Computed values

[r²SCAN+rVV10//rev-vdW-DF2] Sc(C2H5)I2 on the Al/Sc-terminated (111) surface of Al3Sc (remark: the same calculation in rev-vdW-DF2 missed its lab check): formation energy taking Sc(s), CH4(g), HI(g) and H2(g) as the reference states = -4.51 eV
[HSE06+D3(BJ)] S vacancy near the a-SiO2/monolayer-MoS2 interface, 1.5 Å into the monolayer MoS2 from interface 1, total charge +1, reaction: H in the S vacancy → the vacancy + H on a nearby anion (remark: one path at one site in one model; may include a change elsewhere in the stack; not checked against measurements): E_a,fwd = 1.70 eV, reverse activation energy = 1.29 eV, reaction energy = 0.41 eV
[harmonic transition-state theory on optB88-vdW//rev-vdW-DF2] RuO(C6H6)(a) → RuO(a) + C6H6(a) on the ruthenium (10-15) surface (remark: the same calculation in rev-vdW-DF2 missed its lab check on barriers; a bond is so stretched that an adsorbate may be little more than its pieces): log10 of the forward rate constant in s⁻¹ at 200 °C = 10.8, log10 of the forward rate constant in s⁻¹ at 300 °C = 11.2, log10 of the forward rate constant in s⁻¹ at 400 °C = 11.5
[DFT (r2SCAN)] amorphous InGaZnO4 of low density (4.75 g/cm³), O atom (bonded to 3 In; 3.32 Å from the defect) at interstitial H (charge -1; as H on metal; nearest metals Ga at 1.6 Å, In at 2.9 Å, Zn at 2.9 Å, In at 3.1 Å and Zn at 3.1 Å) (remark: such values missed their lab check; a learned potential made the glass; the structure isn't a minimum in HSE06; usually not the lowest form at this charge; includes a lasting rearrangement of the glass): electric quadrupole coupling constant C_Q of the O-17 nucleus = 2.88 MHz, quadrupolar asymmetry = 0.78
[PBEsol ΔSCF on r²SCAN+rVV10 geometries] a-SiO2 (4.1 OH/nm²), surface O atom (bonded to Si, and to Ga of the adsorbate; 0.4 Å below the adsorbate-free surface's top heavy atom) beside the adsorbed product of the step O-H* + (O)2GaEt* → (O)3Ga* + C2H6 (earlier: GaEt3 binds at O-H and loses Et as C2H6, then the grafted group loses Et as C2H6 to another O-H), adsorbed at an areal density of 0.69/nm² (remark: its lab check passed, but had no case like this; one small patch, and a learned potential made the glass; the surface is metastable, as it has a lower form; the product may have lower forms): oxygen 1s ionisation energy referred to the adsorbate-free surface's vacuum level after calibration against a single measured line = 537.33 eV, E_B(O 1s) − E_B(substrate O 1s) = -0.84 eV
[PBEsol (partly with r²SCAN force constants) + T-matrix and Boltzmann transport] argutite (GeO2), Al-on-Ge substitution, defects of charge -1 at 1 × 10²⁰ cm⁻³, no scattering by free electrons or holes (remark: the same calculation in r2SCAN missed its lab check on dopants that give free carriers): average mass-only phonon-defect scattering rate at 1.5 THz = 0.072 ns⁻¹, average mass-only phonon-defect scattering rate at 2 THz = 0.22 ns⁻¹, average mass-only phonon-defect scattering rate at 3 THz = 1.2 ns⁻¹, average mass-only phonon-defect scattering rate at 4 THz = 4.9 ns⁻¹, average mass-only phonon-defect scattering rate at 6 THz = 29 ns⁻¹, average mass-only phonon-defect scattering rate at 8 THz = 37 ns⁻¹
[HSE06 ΔSCF on r²SCAN geometries] a-In-Zn-O (cation ratio In:Zn = 1:1), O atom (of a hydroxyl; neighbours In at 2.09 Å (which has 5 O), Zn at 2.21 Å (5 O), In at 2.24 Å (6 O); H at 1.005 Å; 1.0 Å from the defect) at interstitial H (charge +1; as a hydroxyl; nearest metals In at 2.5 Å, In at 2.7 Å, In at 2.7 Å, Zn at 2.8 Å and Zn at 2.9 Å) (remark: a learned potential made the glass; includes a lasting rearrangement of the glass; without the cell's charged background, about 0.2 eV higher per unit of positive charge): O 1s core-level shift (CLS) from the mean O binding energy in the pristine film = 1.49 eV
[HISS] wurtzite GaN, Pd-on-Ga substitution, total spin moment of 2 μB in the +1 charge state and 3 μB in the 0 charge state (remark: such values missed their lab check): reorganization energy in charge state +1, from the optimized geometry of charge state 0 = 0.51 eV, electron–phonon coupling strength (Huang–Rhys factor) in charge state +1, from the geometry of charge state 0 = 9.8, effective phonon frequency ħΩ for charge state +1 in the +1/0 configuration coordinate diagram = 44 meV, reorganization energy in charge state 0, from the optimized geometry of charge state +1 = 0.57 eV, electron–phonon coupling strength (Huang–Rhys factor) in charge state 0, from the geometry of charge state +1 = 11, effective phonon frequency ħΩ for charge state 0 in the +1/0 configuration coordinate diagram = 45 meV
[B3LYP-D4/C-PCM with no outer waters] [La(HPO4)(H2O)8]⁺(aq), capped square antiprismatic, singlet, ligand bound by 1 phosphoryl O, protonated at phosphoryl O; ligand, in any protonation state: phosphate: highest ν_harm = 3841 1/cm
[HSE06-D3(BJ)//r²SCAN+rVV10] β-Si3N4(0001) bearing 6.0 NH2 groups and 6.0 NH groups per nm², reaction N-SiH2(NHtBu)* + NH3 → N-SiH2(NH2)* + tBuNH2 (co-reactant's ligand exchange; following N-H* + SiH2(NHtBu)2 → N-SiH2(NHtBu)* + tBuNH2; the grafted Si is bonded to one NH of the surface), lateral cell area of 1.50 nm² (remark: not checked against measurements): ΔE_ads before reaction (negative if bound) = -0.38 eV, energy of reaction between isolated reactants and isolated products = 0.11 eV, reaction energy from separated reactants to adsorbed products, before desorption = -0.47 eV, product desorption energy = 0.58 eV
[HSE06 on r²SCAN geometries] amorphous In-Ga-Zn oxide (In:Ga:Zn = 10:1:1), In atom (neighbours O at 2.12, 2.15, 2.16, 2.22, 2.38 and 2.63 Å; nearest metal Ga at 3.00 Å; 2.86 Å from the defect) at an O vacancy (charge +2; the missing O was bonded to 3 In; nearest metals In at 2.4 Å, In at 2.6 Å, In at 2.9 Å, In at 2.9 Å and Zn at 3.2 Å) (remark: such values missed their lab check, which had only other elements; a learned potential made the glass; the sign means little, as η is near 1): C_Q(¹¹⁵In) = -205 MHz, quadrupolar asymmetry = 0.93
[PBEsol + Landauer transport] L12 Al3Sc(111) / Si-terminated fluorite NiSi2(111) junction, bottom-to-top order, 3:7 surface-cell match, maximum strain 0.3%, 11° twist between close-packed rows of successive crystals (remark: the same calculation in r2SCAN missed its lab check on sharp joins of pure metals; an idealized interface): areal resistance = 2.20 fΩ m², average reflection probability for electrons incident from the lower Al3Sc = 53.3 %, averaged electron reflection probability from the overlying NiSi2 side = 58.9 %, G/A (Landauer) = 0.2555 ×10¹⁵ S/m²
[PBE0-D3(BJ) on r²SCAN+rVV10 geometries] PSG with a 1:8 P:Si atomic ratio (modeled as Si32P4O74), one CO2 molecule, at one cell's limiting aperture, a ring window of 8 Si, 2 P and 10 O atoms, centered 2.21 Å from the closest atom of the undeformed glass, nearest contact C–O 2.60 Å (remark: not checked against measurements; the glass is a bond-switching model): overall permeation barrier along the optimal minimum-energy path (MEP) through the glass, referenced to the isolated gas species = 0.63 eV, E_TS − E_min for diffusion (TS: highest point of the easiest path through the glass, min: lowest-energy site) = 0.94 eV
[ωB97M-V/SMD//B3LYP-D4] aqueous cleavage of the Si-O bond of Si(CH3)3-OSi(OH)3 (a cluster model of a silylated oxide or low-k film) by NH2OH (by its O), 3 extra explicit H2O, [etchant] = 1 M, direct route, no adduct (remark: this method missed its lab check; a lower path may exist): ΔG‡ at 25 °C (maximum rise in G from the reactants or any prior minimum) = 117.4 kJ/mol, log10 of the per-bond transition state theory rate in s⁻¹ at 25 °C in 1 M etchant = -7.8, base-10 logarithm of the second-order rate constant per bond in L/(mol·s) from the Eyring equation at 25 °C and infinite dilution = -7.8
[r²SCAN+rVV10] La-substituted AlN in the layered hexagonal phase, kept flat, with La at 16.7% cation-site occupancy, epitaxial constraint: wurtzite-phase (0001), biaxial strain -2%, single quasirandom configuration, Al40La8N48 (remark: not checked against measurements): unit-cell parameter a = 3.180 Å, unit-cell dimension along the c axis = 5.548 Å
[r²SCAN with spin–orbit coupling + Boltzmann transport with a constant mean free path] PtPb2 intermetallic (I4/mcm), r2SCAN-relaxed structure (remark: the same calculation in r2SCAN missed its lab check; the mean Hall coefficient's sign depends on the scattering that is assumed): low-field Hall coefficient R_0 for H ∥ a at T = 295 K = 1.99 ×10⁻¹⁰ m³/C, low-field ordinary Hall coefficient R_H at 295 K for B ∥ c = 0.858 ×10⁻¹⁰ m³/C, ordinary ⟨R_H⟩ (295 K, B → 0, orientation average) = 1.61 ×10⁻¹⁰ m³/C
[rev-vdW-DF2] CF on an otherwise clean W(110) surface, molecular adsorption, coverage 0.88 nm⁻² (remark: the same calculation in r2SCAN+rVV10 missed its lab check): E_slab+ads − E_slab − E_ads,free = -5.60 eV
[ωB97M-V/SMD//B3LYP-D4] Ge–O bond breaking by HCl(aq) in the oxide of SiGe modeled as a GeF3-OSiH3 cluster, associative mechanism, 3 additional explicit waters, preformed etchant complex at 1 mol/L (remark: this method missed its lab check; no saddle was found, so a constrained structure stands in for it; in ωB97M-V/SMD it lies below a neighboring minimum, so is no barrier from that side): free energy of the Ge–Cl bond-forming transition state TS1 relative to the isolated reactants at 25 °C = 26.6 kJ/mol
[r²SCAN ΔSCF on r²SCAN+rVV10 geometries] Mo(110) surface with a 1/2 ML (2×1) oxygen overlayer in threefold sites, C atom (in C2H5Zn; bonded to 2 H, C and Zn) of reacted ZnEt2 (split into C2H5Zn (on Mo) and C2H5 (on Mo)), adsorbed at an areal density of 0.89/nm² (remark: its lab check passed, but had no case like this; other products may be lower): Fermi-referenced C 1s XPS binding energy calibrated to a single measured peak = 283.11 eV
[rev-vdW-DF2] the reaction CNH2* → CNH* + H* on Sc/Si-terminated ScSi(010) (axes c < a < b) (remark: this method missed its lab check; the program warned about an electronic state): activation barrier relative to the adsorbed reactant = 0.89 eV
[r²SCAN+rVV10] one Bi atom on free-standing monolayer 1H-MoS2 with a vacancy of one Mo and three of its S neighbours (cut from the upper face), where it lands from above (remark: this method missed its lab check): atom height above the monolayer mid-plane = 1.88 Å
[RPBE//r²SCAN+rVV10] copper (100) surface, bare before adsorption, with 3.9 × 10¹⁴ Br atoms/cm² adsorbed, reaction 1/2 Br2(g) → Br(surface), A = 1.01 nm² per surface cell (remark: r2SCAN+rVV10 missed its lab check): mean reaction energy between zero coverage and this coverage = -1.55 eV, avg. reaction energy, initial coverage 1.0 nm⁻², final coverage as stated = -1.56 eV
[LAK on r²SCAN geometries] amorphous oxide with a metal composition of In:Ga:Zn = 2:1:1, O atom (bonded to 4 In; 3.89 Å from the defect) at an O vacancy holding one H (charge +1; as H on metal; the missing O was bonded to 3 In and 1 Ga; nearest metals In at 2.0 Å, Ga at 2.0 Å, In at 2.7 Å, In at 3.3 Å and Ga at 3.6 Å) (remark: such values missed their lab check; a learned potential made the glass): electric quadrupole coupling constant C_Q of the O-17 nucleus = 1.59 MHz
[HSE06 on r²SCAN+rVV10 geometries] wurtzite Al0.75Sc0.25N with Ca on 12.5% of the cation sites and compensating vacancies on 4.17% of the N sites, fully relaxed, one Al30Sc12Ca6N46 SQS, uniform switching through the layered hexagonal (P6_3/mmc) structure (remark: not checked against measurements; includes an atom's hop to another site): polarization reversal barrier = 87.8 meV per formula unit
[hybrid DFT (HSE06)] cubic In2O3, pair made of a N-on-O substitution and a Ge-on-In substitution, charge +3, spin 1/2, on the In site with 6 O at a mean 2.19 Å, about C1 symmetry, nucleus: O with 1 Ge at 1.93 Å and 3 In at 2.19 to 2.28 Å, 2.87 Å from the atom with the most spin: a_iso(¹⁷O) = -6.29 MHz, ¹⁷O dipolar hyperfine coupling T (A∥ = a_iso + 2T) = -3.12 MHz, eQV_zz/h at the ¹⁷O nucleus = -3.45 MHz, η_EFG = 0.56, ∫(ρ↑ − ρ↓) dV over the atom's Voronoi cell = 0.017 electrons, PAW-sphere s spin population of the atom = 0.001 electrons
[r²SCAN+rVV10//rev-vdW-DF2] reaction Ti(N(CH3)2)2(Cp)* → Ti(N(CH3)2)2* + (Cp)* on Al-terminated γ-TiAl(110) (remark: the same calculation in rev-vdW-DF2 missed its lab check; the saddle has no imaginary mode on a rigid slab; DFT didn't follow the whole path; the slab's lower magnetic state isn't used): activation barrier relative to the adsorbed reactant = 1.55 eV
[r²SCAN ΔSCF on HSE06 geometries] amorphous SiO2 film on amorphous InGaZnO4, O atom (bonded to 1 Si at 1.67 Å and 2 In at 2.09 to 2.24 Å; 2.7 Å from the defect's centre; 0.3 Å into the amorphous SiO2 from the interface) at an O vacancy with added 2 F (charge 0; 1.3 Å into the amorphous InGaZnO4 from the interface) in a stack (remark: atoms' shifts narrowly missed their lab check; one small model of the interface): O 1s CLS vs. the same atom with the defect absent = 0.38 eV
[rev-vdW-DF2//r²SCAN+rVV10] AlCl3 adsorbed on fluorinated α-Al2O3(0001), with 5.1 terminal F and 5.1 bridging F per nm², coverage 0.73 per nm², intact (remark: not checked against measurements; counts from the monomer, though the vapour can be largely dimers): E_slab+ads − E_slab − E_ads,free = -1.35 eV
[HSE06 on r²SCAN geometries] amorphous oxide with a metal composition of In:Ga:Zn = 3:2:1, O atom (bonded to 4 In; 3.59 Å from the defect) at interstitial H (charge -1; as a hydroxyl; nearest metals Ga at 2.4 Å, In at 2.8 Å, In at 2.9 Å, In at 3.1 Å and Ga at 3.1 Å) (remark: such values missed their lab check; a learned potential made the glass; metals trap two of the electrons, and in HSE06 such forms are almost never as stable as charge +1; includes a lasting rearrangement of the glass): electric quadrupole coupling constant C_Q of the O-17 nucleus = 4.79 MHz
[hybrid DFT (HSE06)] diamond cubic Si (Fd-3m), interstitial H, net spin 1 μB at charge 0 and 0 μB at charge -1, in a metastable form at charge 0 (remark: one charge is never the lowest (negative U)): charge-state transition level (0/-) referenced to the VBM = 0.48 eV, charge-state transition level (0/-) under the CBM = 0.66 eV [experimental value: Si (Fd-3m): defect level above the valence band 0.48 eV (for H, acceptor level (0/-), interstitial atomic hydrogen), defect level below the conduction band 0.6 eV (for H, acceptor, tetrahedral interstitial site, capacitance transient)]
[r²SCAN + Landauer transport] Al-terminated θ-CuAl2(110) / about 10 Å of melt-quenched TaN / Al-terminated θ-CuAl2(110) junction, mean of 3 small samples, listed from the bottom up, close-packed rows parallel (remark: this method missed its lab check on sharp joins of pure metals; a learned potential made the glass): areal resistance = 5.27 fΩ m²
[r²SCAN with HSE06 band edges] normal spinel MgAl2O4, Mo-on-Al substitution: most positive stable charge state = 3 e, minimum stable charge q_min = -1 e